First-principles data

Compound & Space group & System & Method & Result \\
\hline
tetragonal In$_2$Ti & #123 & - & r2SCAN & interband imaginary permittivity ε″ at 0.5 eV 23; interband imaginary permittivity ε″ at 0.75 eV 28; interband imaginary permittivity ε″ at 1 eV 24; interband imaginary permittivity ε″ at 1.25 eV 17; interband imaginary permittivity ε″ at 1.5 eV 17; interband imaginary permittivity ε″ at 2 eV 17 \\
monoclinic C$_{20}$H$_{13}$NO$_2$ & #4 & - & HSE06 & theoretical band gap 2.8 eV \\
cubic AgCaSrZn & #216 & - & r2SCAN & DOS(E$_F$) 0.80 per eV per atom \\
cubic FeRuScZr & #216 & - & r2SCAN & interband imaginary permittivity ε″ at 0.5 eV 28; interband imaginary permittivity ε″ at 0.75 eV 13; interband imaginary permittivity ε″ at 1 eV 9.3; interband imaginary permittivity ε″ at 1.25 eV 12; interband imaginary permittivity ε″ at 1.5 eV 25; interband imaginary permittivity ε″ at 2 eV 23 \\
tetragonal Ca$_5$Ni$_3$ & #140 & - & r2SCAN & position of the reflectivity dip 450 nm; reflectance at the dip minimum 53 % \\
Cu3Au-type Ni$_3$Sn & - & 119Sn Mössbauer spectrum & r2SCAN & isomer shift (IS) at the Sn site relative to CaSnO$_3$ or SnO$_2$ 1.41 mm/s; electric quadrupole splitting at the tin nucleus 0.00 mm/s \\
orthorhombic AuMg$_6$Sn$_2$ & #71 & - & r2SCAN & E$_f$ -0.3 eV/atom \\
rhombohedral BS & #160 & - & r2SCAN+rVV10 & Pugh ratio (K/G) 1.28; speed of sound (longitudinal) 6.94 km/s; shear-wave speed c$_s$ 4.30 km/s; average sound velocity 4.74 km/s; θ$_D$ 589 K; minimal lattice thermal conductivity (k$_{min}$) 1.5 W m⁻¹ K⁻¹ \\
rhombohedral AlPSi & #160 & - & HSE06 & theoretical band gap 1.8 eV \\
cubic CsO$_6$Te$_2$ & #227 & - & r2SCAN & 2p orbital population per O atom (occupied states) 4.9; mean energy of the filled oxygen 2p states measured from the Fermi level -4.71 eV \\
La4P3Te & P63/mmc & - & r2SCAN+rVV10 & mean atoms-in-molecules (AIM) charge on La 1.65 e; mean atoms-in-molecules (AIM) charge on P -1.78 e; mean atoms-in-molecules (AIM) charge on Te -1.28 e \\
tetragonal CrK$_2$NaO$_4$ & #82 & - & HSE06 & size of the largest magnetic moment inside any chromium atomic sphere 0.78 Bohr magnetons \\